Q: What does HSE06 ΔSCF on r2SCAN+rVV10 geometries give for a Zr atom (bonded to 4 Cl, and to 2 N of the surface) of intact adsorbed ZrCl4 on Si(100)-(2×1), with one NH2 and one H on each dimer, and every NH2 on the same side of the row (coverage 0.85 per nm²) (remark: its lab check passed, but had no case like this; its calibration, in a metal, may not carry over; less sure, as electrons probably drifted into a level that the hole pulls down; less sure for a transition metal in a compound)?
A: The core-level Zr 3d5/2 binding energy (from the vacuum level of the adsorbate-free surface, calibrated to one measured line) is 186.29 eV.

Q: What does PBE0-D3(BJ)/SMD//B3LYP-D4 with no outer waters and a literature proton hydration energy give for the reaction [In(C2H8N2)(H2O)4]³⁺ ⇌ [In(C2H8N2)(OH)(H2O)3]²⁺ + H⁺ in aqueous solution (ligand, in any protonation state: ethylenediamine) (remark: the same calculation in ωB97M-V/SMD missed its lab check; the method's mean absolute error on like measurements is 4.1 log units)?
A: The pKa at 25 °C is 1.5.

Task: estimate the PBEsol on HSE06 geometries result for an O monovacancy in sinoite (Si2N2O) (charge +1, spin 1/2, about Cs symmetry, nucleus: Si with 3 N at 1.69 to 1.70 Å, with the most spin, mean of 2 alike) (remark: this charge is never the stable one; the isotropic part lacks core polarization).
Answer: isotropic ²⁹Si hyperfine coupling a -179 MHz and axial ²⁹Si hyperfine coupling b (A∥ = a + 2b) -20.1 MHz

Q: What does transition-state theory on HSE06-D3(BJ)//r2SCAN+rVV10 give for the reaction H* + H* → H2(g) (recombinative desorption) at neighbouring atoms of two dimers in one row (Si-H and Si-H) on H-covered Si0.75Ge0.25(001)-2×1 (in-plane supercell area 2.41 nm²) (remark: r2SCAN+rVV10 missed its lab check on barriers; one random arrangement of the alloy)?
A: The log10 of the rate constant of crossing the barrier in s⁻¹ (400 °C) is -3.0, the log10 of the rate constant of crossing the barrier in s⁻¹ (600 °C) is 1.0, the log10 of the rate constant of crossing the barrier in s⁻¹ (800 °C) is 3.5 and the log10 of the rate constant of crossing the barrier in s⁻¹ (1000 °C) is 5.2.

Q: What does HSE06 hybrid DFT give for interstitial Na in Al7BN8 in Cm (an ordered alloy) (remark: a lower state may be missing; the carriers may be the host's own; the host's gap may be too narrow; this method missed its lab check)?
A: The transition level above valence band (+1/0) is 4.20 eV and the transition level below conduction band (+1/0) is 0.86 eV.

Task: estimate the r2SCAN+rVV10 result for a shorted capacitor of tetragonal (P4mm) PbTiO3 (001) between RuO2-ended SrRuO3(001) electrodes (17 cation planes thick, ending in PbO, at -1% biaxial strain, cubic perovskite SrRuO3 strained to fit the film, abrupt single-domain model, at the interface that the polarization points toward) (remark: not checked against measurements).
Answer: distance from the film's outermost cations to the electrode's first plane 1.70 Å, buckling of the electrode's first plane 0.15 Å, Bader charge of the nearer half of the electrode -3.13 e/nm², mean Bader charge of the film's outermost O -1.17 e and greatest height of the film's O beyond its outermost cations -0.37 Å

Q: What does transition-state theory on optB88-vdW//r2SCAN+rVV10 give for the reaction HfCl4 → HfCl3* + Cl* on wurtzite CoO(0001) with 5.7 bridging OH per nm² (a model of cobalt's native oxide) (1.40 nm² cell, gas at 10 Pa) (remark: r2SCAN+rVV10 missed its lab check on sticking probabilities; includes a rearrangement of the surface; this method nearly closes the oxide's gap)?
A: The Arrhenius activation energy of the reaction from the adsorbed state (250 °C) is 0.32 eV and the log10 of the rate constant of the reaction from the adsorbed state in s⁻¹ (250 °C) is 9.2.

Q: What does DFT (PBEsol) give for a La interstitial in GaAs (lowest-energy structure on the migration pathway) (remark: the same calculation in r2SCAN missed its lab check)?
A: The relaxation volume (charge +3, Fermi level at the valence band top) is 46.7 Å³ and the relaxation volume (charge +3, Fermi level at the conduction band bottom) is 98.1 Å³.

Q: What does DLPNO-CCSD(T)/CBS//B3LYP-D4 plus ωB97M-V/SMD solvation give for the cleavage of the Ge–Si bond by aqueous HF2⁻ in the Ge(SiH3)(OH)2-SiH3 cluster model of SiGe (no further explicit waters, etchant at 1 mol/L, associative path) (remark: this method missed its lab check; with so few waters the separated reactants lie too high, so the etchant seems too reactive)?
A: The Gibbs energy of the product complex relative to the separated reactants (25 °C) is -28.2 kJ/mol.

Q: What does r2SCAN-D4//ωB97X-D3(BJ) give for the gas-phase ion-pair formation e⁻ + Ti(SH)2 → Ti(SH)⁺ + SH⁻ + e⁻ (remark: not checked against measurements)?
A: The thermochemical threshold energy at 0 K is 8.32 eV.

Task: estimate the PBEsol on HSE06 geometries result for a magnesium divacancy in MgO (charge -2, spin 1, about D2h symmetry).
Answer: net spin on all the Mg atoms -0.01 electrons and net spin on all the O atoms 2.01 electrons

Task: estimate the ωB97M-V//r2SCAN+rVV10 result for adsorbed H2Se on unpassivated Ge(100) with a p(2×2) buckled-dimer reconstruction (coverage 0.78 per nm², reacted: split into SeH (on Ge) and H (on Ge), 1 Se-H bond opened) (remark: the same calculation in r2SCAN+rVV10 missed its lab check; other products may be lower).
Answer: reactive adsorption energy from the gas (negative if exothermic) -1.75 eV

Q: What does LAK on r2SCAN geometries give for heavily Ti-doped ZnO (P6₃mc) at a doping level of 8.8×10²⁰ cm⁻³ (2.08% of Zn replaced) (periodically doped with neutral impurities, r2SCAN cell parameters from before doping, excluding SOC) (remark: not checked against measurements)?
A: The Fermi level above the conduction band edge (undoped host with as many electrons in rigid bands) is 1.437 eV and the density of states at the Fermi level (undoped host with as many electrons in rigid bands) is 2.6e+21 per eV per cm³.

Q: What does r2SCAN+rVV10 give for the reaction H(g) + Cl* → HCl(g) (abstraction by a radical) at a surface Si atom on 4H-SiC(11-20) with H on all other sites (with an H-terminated C neighbour, 1.07 nm² supercell)?
A: The H-Cl distance at the transition state (a bond that the reaction forms) is 1.53 Å, the Si-Cl distance at the transition state (a bond that the reaction breaks) is 2.39 Å and the lower bound on the transition state's imaginary frequency is 340 cm-1.

Q: What does LC-ωPBE-D3(BJ)/SMD//B3LYP-D4 give for the aqueous cleavage of the Ti-N bond of Ti(NH2)3-NHTi(NH2)3 (a cluster model of a nitrogen-rich nitride of Ti) by OH⁻ (3 further explicit waters, etchant at 1 mol/L, hydrolysis) (remark: this method missed its lab check; the change with temperature is unreliable; the metal has fewer neighbors than in many solids, so may react far more easily than its film; the metal may hold too few waters; ωB97M-V's barriers on metals are below measured ones; forms with a further bridge, which can be much lower, were left out)?
A: The log10 of the Eyring rate per bond in s⁻¹ (80 °C, 1 mol/L of etchant) is 8.5.

Q: What does r2SCAN meta-GGA give for Si segregated at the Σ9 (221)[1-10] symmetric tilt grain boundary in bcc Mo (substitutional at the most open Mo site, one solute per 0.89 nm²) (remark: this method missed its lab check)?
A: The segregation energy from a substitutional site in bulk Mo (negative if bound) is 0.07 eV.

Task: estimate the r2SCAN+rVV10 result for SiCl4 adsorbed on bare α-quartz SiO2(0001), closed by siloxane bridges (coverage 0.70 per nm², intact).
Answer: shortest nonbonded distance from adsorbate Cl to surface Si 3.68 Å and largest change in Si-Cl bond length on adsorption 0.003 Å

Task: estimate the scalar-relativistic r2SCAN result for the isolated neutral Cl–Ni diatomic system (lowest electronic state identified).
Answer: highest occupied orbital energy (0.2 Å apart) -4.13 eV, highest occupied orbital energy (0.25 Å apart) -4.03 eV, highest occupied orbital energy (0.3 Å apart) -3.72 eV, highest occupied orbital energy (0.35 Å apart) -2.42 eV, highest occupied orbital energy (0.4 Å apart) -2.20 eV and highest occupied orbital energy (0.45 Å apart) -2.05 eV

Task: estimate the RPBE//rev-vdW-DF2 result for Zn(hfac) adsorbed on Ir(111) (hfac: hexafluoroacetylacetonate) (remark: the same calculation in rev-vdW-DF2 missed its lab check).
Answer: formation energy (against Zn(s), H2O(g), CH4(g), HF(g) and H2(g)) 11.01 eV

Task: estimate the RPBE//r2SCAN+rVV10 result for the reaction O-H* + SnMe4 → O-SnMe3* + CH4 (first ligand exchange) on hydroxylated (010) surface of β-Ga2O3 with terminal and bridging OH densities of 5.8 and 5.8 nm⁻², respectively (in-plane supercell area 1.37 nm²) (remark: r2SCAN+rVV10 missed its lab check on barriers).
Answer: activation barrier (from the adsorbed state) 1.40 eV, transition-state energy (relative to the separated reactants) 1.97 eV, reverse barrier (from the adsorbed products) 2.01 eV and overall barrier (largest rise from any state to a later one, desorption included) 1.97 eV

Q: What does TASK on r2SCAN geometries give for Si3Ge (P-4m2) with Bi on 12.5% of the Ge sites (1.5×10²¹ cm⁻³) (ordered alloy, periodic array of neutral dopants, at the undoped r2SCAN lattice, no spin-orbit coupling) (remark: not checked against measurements)?
A: The shift of the valence band edge on doping (aligned at the host's cores) is -0.049 eV, the spectral weight kept by the valence band edge is 98 %, the share of the valence band edge on Bi is 6.0 %, the shift of the conduction band edge on doping (aligned at the host's cores) is -0.461 eV, the spectral weight kept by the conduction band edge is 83 % and the share of the conduction band edge on Bi is 12 %.

Task: estimate the optB86b-vdW on r2SCAN geometries result for a Na interstitial in CoSi2 in Fm-3m, No. 225 (remark: not checked against measurements).
Answer: solution energy (against bulk Na) 2.85 eV

Q: What does binary-encounter-Bethe (BEB) theory on Hartree-Fock orbitals with an ωB97M-V threshold give for gaseous GaH3(NH3) (name: amminetrihydridogallium) (remark: not checked against measurements)?
A: The total electron-impact ionization cross section at 100 eV is 7.26 Å², the total electron-impact ionization cross section at 200 eV is 5.81 Å², the total electron-impact ionization cross section at 500 eV is 3.57 Å² and the total electron-impact ionization cross section at 1000 eV is 2.24 Å².

Task: estimate the rev-vdW-DF2 result for a single titanium adatom on the (111) surface of TiN with a full monolayer of oxygen where the next nitrogen layer would be (remark: the same calculation in r2SCAN+rVV10 missed its lab check on metal adatoms; an idealized termination).
Answer: adsorption energy from the free atom (negative if bound) -5.959 eV

Task: estimate the ωB97M-V/SMD//B3LYP-D4 result for In–O bond cleavage in the In silicate cluster model [In(OH)3-OSi(OH)3]⁻ by OH⁻ in aqueous solution (extra explicit H2O: 3, etchant: 1 mol/L, reaction type: hydrolysis) (remark: this method missed its lab check; the change with temperature is unreliable; continuum solvation is poor at so high a charge; the metal has fewer neighbors than in many solids, so may react far more easily than its film; the metal may hold too few waters; ωB97M-V's barriers on metals are below measured ones; forms with a further bridge, which can be much lower, were left out).
Answer: Gibbs energy barrier at 80 °C (largest rise from the reactants or any minimum reached first) 34.7 kJ/mol and log10 of the Eyring rate per bond in s⁻¹ (80 °C, 1 mol/L of etchant) 7.7

Q: What does transition-state theory on optB88-vdW//r2SCAN+rVV10 (no better than guessing on published processes) give for the initial uptake of tetrakis(dimethylamido)zirconium after the inhibitor bis(dimethylamino)dimethylsilane (100 Pa; a layer with a one-molecule gap in each cell wherever it stays) on pair of bare W(110) and, as its reference, amorphous SiO2 with 4.1 OH/nm² (precursor pressure of 10 Pa) (remark: r2SCAN+rVV10 missed its lab check on sticking probabilities; first steps on ideal surfaces, not a film's selectivity; one patch of a glass that a learned potential made; the slab has a lower form; this approach missed its lab check on selectivity; uptake on SiO2 may be too high; uptake on W(110) may be too high)?
A: The log10 of the uptake rate on W(110) over that on SiO2 (150 °C) is 0.0, the log10 of the uptake rate on W(110) over that on SiO2 (250 °C) is 0.0 and the log10 of the uptake rate on W(110) over that on SiO2 (350 °C) is 0.0.

Task: estimate the PBE0-D3(BJ) result for the gas-phase reaction BiH2(NEt2) → BiH + HNEt2 (remark: not checked against measurements; spin-orbit coupling is treated only roughly).
Answer: reaction enthalpy at 298 K -25.6 kJ/mol and reaction entropy at 298 K and 1 bar 140 J/(mol K)

Task: estimate the B2GP-PLYP-D3(BJ)//ωB97X-D3(BJ) result for dissociative electron capture by gaseous AlFI to give AlI + F⁻ (remark: not checked against measurements).
Answer: thermochemical threshold energy at 0 K 1.35 eV

Q: What does PBE0-D3(BJ) give for the gas-phase reaction Mo(NEt2)6 → MoH(NEt2)5 + EtN=CHMe (remark: not checked against measurements; a species has a lower, rearranged form)?
A: The reaction enthalpy at 298 K is 104.9 kJ/mol and the reaction entropy at 298 K and 1 bar is 233 J/(mol K).

Q: What does r2SCAN meta-GGA give for amorphous Ga-Zn-O (Ga:Zn = 1:2) containing one interstitial N2 molecule (defect charge 0, in molecular form as N2, without metal–nitrogen bonding) (remark: a learned potential made the glass)?
A: The N-N bond length is 1.095 Å, the highest harmonic wavenumber of the defect's atoms, with the host held is 2391 cm-1 and the mean Bader charge of that N is -0.04 e.

Task: estimate the LAK on r2SCAN geometries result for an O atom (bonded to 3 In and 1 Ga; 3.06 Å from the defect) at interstitial H (charge -1; as a hydroxyl; nearest metals Ga at 2.4 Å, Zn at 2.5 Å, Ga at 2.8 Å, Ga at 2.9 Å and In at 3.0 Å) in amorphous In-Ga-Zn oxide (In:Ga:Zn = 4:2:3) (remark: such values missed their lab check; a learned potential made the glass; it may ionize in a larger cell; metals trap two of the electrons, and in HSE06 such forms are almost never as stable as charge +1; includes a lasting rearrangement of the glass).
Answer: quadrupole coupling C_Q of ¹⁷O -2.13 MHz

Task: estimate the HSE06-D3(BJ)//r2SCAN+rVV10 result for the reaction SiMe3(NMe2) → SiMe3* + NMe2* (dissociative adsorption) on amorphous HfO2 with no terminating surface groups (A_cell = 1.19 nm²) (remark: r2SCAN+rVV10 missed its lab check on barriers; one patch of a glass that a learned potential made).
Answer: activation barrier (from the adsorbed state) 0.80 eV, transition-state energy (relative to the separated reactants) -1.05 eV, reverse barrier 1.51 eV and overall barrier (largest rise from any state to a later one) 0.80 eV